Calculated properties

A Na dopant on a Hf site in monoclinic HfO₂ (total magnetic moment 3 μB for q = +2 and 2 μB for q = +1) was studied in r2SCAN (remark: the spin is unsure; the same atoms are lower as another defect; one charge would lose its carrier to a band; the host also self-traps holes; such energies were too low in their lab check), where its vertical optical ionization energy, hole to the valence band, initial charge state +2 equals 0.72 eV.

MgAg₂In (space group Fm3̄m, #225) (crystal structure from r2SCAN) was studied in PBEsol + Boltzmann transport with a constant relaxation time (remark: the same calculation in r2SCAN missed its lab check on Hall coefficients for a constant mean free path; the lattice has imaginary phonons at 295 K in one or more functionals), where its ordinary Hall effect (OHE) coefficient at 295 K (weak field, negative for electrons) equals 1.47 ×10⁻¹⁰ m³/C.

dissociation of adsorbed CH₃CHCH₃ into adsorbed CH₃CCH₃ and an adsorbed H atom on Al-terminated γ-TiAl(110) was studied in r2SCAN+rVV10//rev-vdW-DF2 (remark: not checked against measurements; the slab's lower magnetic state isn't used), where its ΔE_rxn (species adsorbed separately) equals 0.14 eV.

A Hf dopant on a Zn site in ZnInGaO₄ (space group R3m, #160) was studied in HSE06 (remark: a further charge may be stable), where its maximum stable charge state equals 2 e and its lower limit of the stable charge states equals 0.00 e.